transition-state theory on optB88-vdW//r2SCAN+rVV10 run on amorphous SiO2 with 4.1 OH per 100 Å² of surface, reaction O-H* + Ru(EtCp)(dmpd) → O-Ru(EtCp)* + Hdmpd (Ru(EtCp)(dmpd) = (2,4-dimethylpentadienyl)(ethylcyclopentadienyl)ruthenium) at a full inhibitor layer of acetic acid (bound by AcOH + OH* → C2H3O2* + H2O; 3.4 per nm²), less one molecule per cell,, 1.45 nm² cell, gas at 10 Pa (remark: not checked against measurements; one patch of a glass that a learned potential made; the slab has a lower form; with estimated vibrations) finished: Arrhenius activation energy of the reaction from the adsorbed state at 250 °C = 1.26 eV, log10(k/s⁻¹) from the adsorbed state at 250 °C = 1.4, log10 of the backward rate constant (s⁻¹) at 250 °C = 4.0, Arrhenius activation energy of the gaseous product's desorption step, 250 °C = 1.35 eV, log10 of the desorption rate constant of the gaseous product in s⁻¹ at 250 °C = 6.6, base-10 logarithm of the reactive sticking coefficient, 250 °C = -8.4